| crystal | space group | system | theory | remark | result |
|---|---|---|---|---|---|
| adsorbed fluorine atom on a freestanding β-Sb monolayer | - | - | dielectric-dependent range-separated hybrid r²SCAN | such values missed their lab check | (+1/0) charge transition level above the VBM 0.60 eV; (+1/0) charge transition level below the CBM 1.93 eV; absolute (+1/0) transition level (vacuum level = 0) -5.03 eV; (0/-1) charge transition level above the VBM 1.26 eV; (0/-1) charge transition level below the CBM 1.27 eV; absolute (0/-1) transition level (vacuum level = 0) -4.37 eV |
| zinc-blende GeSi | - | silicon-site strontium | r²SCAN with HSE06 band edges | a charge may not be stable; not converged with the cell's size | (-1/-2) charge transition level above the VBM 0.90 eV; (-1/-2) charge transition level below the CBM 0.19 eV |
| α-alumina | R-3c, No. 167 | aluminum-site hafnium | HSE06 hybrid DFT | spin-orbit coupling matters here, and is left out; less sure for a partly filled d or f shell; the host's gap may be too narrow; this method missed its lab check | (+1/0) charge transition level above the VBM 6.76 eV; (+1/0) charge transition level below the CBM 1.35 eV; (0/-1) charge transition level above the VBM 7.39 eV; (0/-1) charge transition level below the CBM 0.72 eV |
| Cu on S's site in free-standing monolayer 2H-WS2 | - | - | dielectric-dependent range-separated hybrid r²SCAN | such values missed their lab check | (+1/0) charge transition level above the VBM 1.10 eV; (+1/0) charge transition level below the CBM 1.83 eV; absolute (+1/0) transition level (vacuum level = 0) -5.33 eV; (0/-1) charge transition level above the VBM 2.19 eV; (0/-1) charge transition level below the CBM 0.74 eV; absolute (0/-1) transition level (vacuum level = 0) -4.24 eV |
| alpha-quartz SiO2 | P3221 | Ag on Si's site, in its lowest form at each charge | HSE06 hybrid DFT | not checked against measurements | (0/-1) charge transition level above the VBM 2.09 eV |
| beta-silicon nitride | - | silicon-site arsenic | HSE06 hybrid DFT | the host's gap may be too narrow; this method missed its lab check | (+1/-1) charge transition level above the VBM 3.13 eV; (+1/-1) charge transition level below the CBM 2.63 eV; (-1/-3) charge transition level above the VBM 4.90 eV; (-1/-3) charge transition level below the CBM 0.87 eV |
| F on Se's site in free-standing monolayer 2H-MoSe2 | - | - | HSE06 hybrid DFT | a charge is only barely stable; such values missed their lab check | (0/-1) charge transition level above the VBM 1.91 eV; (0/-1) charge transition level below the CBM 0.06 eV; absolute (0/-1) transition level (vacuum level = 0) -3.81 eV |
| wurtzite ZnO | P63mc | vanadium (V, which isn't a vacancy) on Zn's site | HSE06 hybrid DFT | less sure for a partly filled d or f shell; the host's gap may be too narrow; this method missed its lab check | (+3/+2) charge transition level above the VBM 0.69 eV; (+3/+2) charge transition level below the CBM 1.86 eV; (+2/+1) charge transition level above the VBM 1.40 eV; (+2/+1) charge transition level below the CBM 1.15 eV |
| ferroelectric orthorhombic hafnium oxide | - | interstitial cobalt | HSE06 hybrid DFT | a lower state may be missing; less sure for a partly filled d or f shell; the host's gap may be too narrow; this method missed its lab check | (0/-1) charge transition level above the VBM 5.29 eV; (0/-1) charge transition level below the CBM 0.78 eV |
| 4H-SiC | P63mc | interstitial W, net spin 1 μB at charge +3 and 0 μB at charge +2 | DD-r²SCAN | - | (+3/+2) charge transition level above the VBM 0.70 eV; (+3/+2) charge transition level below the CBM 2.80 eV |
| 2H-tungsten diselenide | - | tungsten-site antimony | HSE06 hybrid DFT | a charge may not be stable; this method missed its lab check | (-1/-2) charge transition level above the VBM 1.43 eV; (-1/-2) charge transition level below the CBM 0.08 eV |
| gallium antimonide | - | gallium-site lanthanum | r²SCAN+rVV10 with HSE06 band edges | an unsure finite-size correction; not converged with the cell's size; spin-orbit coupling matters here, and is left out; less sure for a partly filled d or f shell; a charge may not be stable | (+2/0) charge transition level above the VBM 0.19 eV; (+2/0) charge transition level below the CBM 0.69 eV |
| ferroelectric orthorhombic zirconia | - | zirconium-site erbium | r²SCAN with HSE06 band edges + a polaron self-interaction correction | a charge may not be stable; the host's gap may be too narrow; the carriers probably lie mostly on the host's atoms; this method missed its lab check; 4f levels left out | (+1/0) charge transition level above the VBM 0.72 eV; (+1/0) charge transition level below the CBM 4.78 eV; (0/-1) charge transition level above the VBM 0.74 eV; (0/-1) charge transition level below the CBM 4.75 eV |
| substitutional N on the Si site in freestanding WSi₂N₄ monolayer | - | - | HSE06 hybrid DFT | an unsure charge correction; such values missed their lab check | (-1/-2) charge transition level above the VBM 2.25 eV; (-1/-2) charge transition level below the CBM 0.39 eV; absolute (-1/-2) transition level (vacuum level = 0) -3.23 eV |
| CuAu-I AlAs₂Ga | - | arsenic-site selenium, ordered phase of the alloy | HSE06 + a hydrogenic model with r²SCAN's band mass | this method missed its lab check | (+1/0) charge transition level above the VBM 1.83 eV; (+1/0) charge transition level below the CBM 0.02 eV |
| Al₃N₄Y | Cm, No. 8 | aluminum-site tungsten, ordered-alloy cell, site 2a, N coordination number 4, mean interatomic distance to these N atoms 1.96 Å | DD-RSH-CAM | not converged with the cell's size; spin-orbit coupling matters here, and is left out; less sure for a partly filled d or f shell; a charge may not be stable | (+1/0) charge transition level above the VBM 3.15 eV; (+1/0) charge transition level below the CBM 1.12 eV |